## Sr3AlSi3 (C2/m)
r2SCAN results
real part ε1 of the complex permittivity for 633 nm light: 11
Im(ε) at 633 nm: 14

## Na2RuF6 (P4_2/mnm)
r2SCAN results
highest spin moment in any atom-centred sphere: 1.17 Bohr magnetons
E(best non-AM order) − E(best AM order): -0.4 meV per magnetic atom

## Nb2NiS5 (Cmcm)
r2SCAN+rVV10 results
average partial charge on nickel by Bader partitioning: 0.27 e
average partial charge on niobium by Bader partitioning: 1.91 e
average partial charge on sulfur by Bader partitioning: -0.82 e

## Hf3VRu2 (P4/mmm)
r2SCAN results
Fermi-level density of states g(EF) in the presence of SOC: 0.23 per eV per atom
SOC-corrected cohesive energy: 6.43 eV atom⁻¹

## AlV4Te8 (F-43m)
r2SCAN+rVV10 results
ΔHf: -0.5 eV atom⁻¹

## La3Fe2Si4 (C2/m)
r2SCAN results
average partial charge on lanthanum by Bader partitioning: 1.37 e
average partial charge on iron by Bader partitioning: -0.17 e
average partial charge on silicon by Bader partitioning: -0.94 e

## Y2ZrAl (Imm2)
r2SCAN results
unscreened intraband plasma energy: 3.14 eV
lowest principal unscreened plasma frequency: 2.51 eV
energy of the lowest-lying plasmon: 13.74 eV
percentage of solar radiation absorbed by an opaque slab: 43 %
visible light transmission (VLT) through a 10 nm film: 22 %
hyperbolic window width: 0.00 eV

## C5H4ClNO3S (P2_1/c)
r2SCAN+rVV10 results
electron effective mass along the b axis: 2.2 mₑ
electron mass 9° off the ab-plane normal: 2.4 mₑ
electron mass 9° off the a-axis: 3.2 mₑ

## Sr3Cu3(PO4)4 (C2/c)
r2SCAN results
net spin moment: 0.0 μB per atom

## Ce2AlVO6 (P2_1/c)
r2SCAN+U results
average partial charge on cerium by Bader partitioning: 2.13 e
average partial charge on aluminum by Bader partitioning: 2.59 e
average partial charge on vanadium by Bader partitioning: 1.93 e
average partial charge on oxygen by Bader partitioning: -1.46 e

## Ba3HfRu2O9 (P6_3/mmc)
r2SCAN results
D_calc: 7.50 g/cm^3

## ScTiFeCo (F-43m)
r2SCAN results
real part ε1 of the complex permittivity for 633 nm light: 7.2
Im(ε) at 633 nm: 22